- As2S2Te (I4/mmm): r²SCAN-L cell volume per atom 22 Å^3/atom
- Mn<sub>2</sub>SiGe (P2<sub>1</sub>): r²SCAN cell volume per atom 13 Å^3/atom
- CsRbH<sub>2</sub> (P4/mmm): PET-MAD-S 1.6 (machine-learned potential) cell volume per atom 26 Å^3/atom
- CsYS<sub>2</sub> (P6<sub>3</sub>/mmc): MACE-MPA-0 (machine-learned potential) cell volume per atom 29 Å^3/atom
- Ag<sub>2</sub>CuAlSe<sub>4</sub> (I-4), [001] axis strained uniaxially by +2.4%: r²SCAN cell volume per atom 24 Å^3/atom
- Pb2ScBiO6 (Fm-3m): GGA-PBEsol cell volume per atom 14 Å^3/atom
- NiCuAl<sub>4</sub> (P3m1), -1% (10-10) biaxial strain: GGA-PBEsol cell volume per atom 14 Å^3/atom
- Hf<sub>2</sub>N<sub>2</sub>Se (P6<sub>3</sub>/mmc): BEEF-vdW cell volume per atom 15 Å^3/atom